Calculated properties

When CuAuGeSe₃ (No. 29) is calculated with r2SCAN+rVV10, the magnetic moment is 0.00 μB per atom.
When MgTi3C2 (P63/mmc) is calculated with r²SCAN, the magnetic moment is 0.00 μB per atom.